First-principles data

1. amorphous multicomponent oxide with In, Ga and Zn cations in a mole ratio of 2:1:1, O atom (bonded to 2 In, 1 Ga and 1 Zn at 1.85 to 2.31 Å), quenched, defect-free, sample ID 4: r2SCAN (remark: such values missed their lab check; a learned potential made the glass; the sign means little, as η is near 1) nuclear quadrupole coupling constant C_Q of ¹⁷O -2.14 MHz, asymmetry parameter η of the electric field gradient tensor 0.94